Simulation summary

amorphous phase of Ni60Al15C25, melt-quenched, FM starting moments, ions held fixed, spin-resolved conductivities summed by LDA + Kubo-Greenwood on PBEsol geometries (remark: the same calculation in PBEsol missed its lab check on glasses; some light atoms bonded to each other; a learned potential made the glass) → residual electrical resistivity 187 μΩ cm